We ran r2SCAN+rVV10 on monoclinic C₁₅H₁₄BrNO (space group #5) and found that its energy above hull is 219 meV/atom, its cohesive energy is 5.00 eV/atom and its density is 1.59 g/cm³. We ran DFT-r2SCAN on orthorhombic Fe₂Pd₆Cu (space group #69) and found that its nearest neighbours (Fe–Pd) is 2.55 Å and its nearest neighbours (Pd–Cu) is 2.60 Å. When orthorhombic Na₂LiAgSe₂ (space group #72) is calculated with DFT-HSE06, the calculated band gap is 1.85 eV. We ran r2SCAN+rVV10 on rhombohedral PtSc₇Br₁₂ (space group #148) and found that its energy above hull is 0.0 meV/atom, its cohesive energy is 4.43 eV/atom, its density is 4.59 g/cm³ and its formation energy with spin-orbit coupling is -1.756 eV/atom.